CuAg2PTeSe3 (space group Pmn21) / r²SCAN / density ρ: 5.80 g/cm3 / energy above the convex hull of competing phases: 58 meV atom⁻¹ / atomisation energy per atom: 2.96 eV atom⁻¹
Ca2Co11O22 (space group P1) / r2SCAN+U / density ρ: 4.45 g/cm3 / energy above the convex hull of competing phases: 90 meV atom⁻¹
sulvanite-type VCu3Te4 / r²SCAN / density ρ: 6.06 g/cm3 / energy above the convex hull of competing phases: -49 meV atom⁻¹ / atomisation energy per atom: 3.48 eV atom⁻¹
Pd5Mn (space group Cmmm) / r²SCAN / density ρ: 10.90 g/cm3 / energy above the convex hull of competing phases: -4 meV atom⁻¹ / atomisation energy per atom: 4.21 eV atom⁻¹ / electronic density of states at the Fermi level N(EF): 0.71 per eV per atom
HgCaO2 (space group R-3m) / r2SCAN+rVV10 / density ρ: 6.68 g/cm3 / energy above the convex hull of competing phases: -90 meV atom⁻¹ / atomisation energy per atom: 4.12 eV atom⁻¹
CdMg2Sb6 (space group I4122) / r2SCAN+rVV10 / density ρ: 5.32 g/cm3 / energy above the convex hull of competing phases: 29 meV atom⁻¹ / atomisation energy per atom: 2.57 eV atom⁻¹
ZrHfBr8 (space group C2) / r2SCAN+rVV10 / density ρ: 4.99 g/cm3 / energy above the convex hull of competing phases: 44 meV atom⁻¹ / atomisation energy per atom: 3.98 eV atom⁻¹
Hf7Ni3 (space group P63mc) / r²SCAN / density ρ: 12.52 g/cm3 / energy above the convex hull of competing phases: 18 meV atom⁻¹ / atomisation energy per atom: 6.13 eV atom⁻¹ / electronic density of states at the Fermi level N(EF): 0.97 per eV per atom
NiBa2O3 (space group Immm) / r2SCAN+U / density ρ: 6.11 g/cm3 / energy above the convex hull of competing phases: 43 meV atom⁻¹
W6BaBr3Cl11 (space group P31c) / r²SCAN / density ρ: 5.02 g/cm3 / energy above the convex hull of competing phases: 20 meV atom⁻¹ / atomisation energy per atom: 4.37 eV atom⁻¹
GaZn2Pt3 (space group Pmmm) / optB86b-vdW / density ρ: 15.02 g/cm3 / electronic density of states at the Fermi level N(EF): 0.221 per eV per atom
Lu3BN (space group R-3m) / r²SCAN / density ρ: 10.54 g/cm3 / energy above the convex hull of competing phases: 99 meV atom⁻¹ / atomisation energy per atom: 5.75 eV atom⁻¹ / electronic density of states at the Fermi level N(EF): 0.52 per eV per atom
GeTe (space group R-3m) / r2SCAN+rVV10 / density ρ: 5.84 g/cm3 / energy above the convex hull of competing phases: -36 meV atom⁻¹ / atomisation energy per atom: 3.35 eV atom⁻¹ / electronic density of states at the Fermi level N(EF): 0.03 per eV per atom; vs experiment: GeTe (R3m): density 6.14 g/cm³, cohesive energy 589 kJ/mol (heats of formation)
Cr19NdO48 (space group P1) / r2SCAN+U / density ρ: 3.25 g/cm3 / energy above the convex hull of competing phases: 11 meV atom⁻¹
LiBe5NOF12 (space group C2) / r2SCAN+D3 / density ρ: 1.41 g/cm3 / energy above the convex hull of competing phases: 48 meV atom⁻¹
LiNaKAs (space group P63mc) / r²SCAN / density ρ: 2.17 g/cm3 / energy above the convex hull of competing phases: 41 meV atom⁻¹ / atomisation energy per atom: 2.18 eV atom⁻¹